Computed values

ScAgAl [P-62c] / PET-OMAD-S (machine-learned potential) (remark: doubtful) / VRH shear modulus G: 36.67 GPa / VRH Young's modulus: 96.64 GPa / elastic stiffness constant C11: 153.4 GPa / elastic stiffness constant C12: 53.13 GPa / elastic stiffness constant C13: 81.59 GPa / elastic stiffness constant C33: 85.49 GPa